First-principles data

formula	system	method	Co-N distance [Å]
gaseous Co(NH2)⁺	quartet, cation of: amidocobalt	ωB97X-D3(BJ)	1.776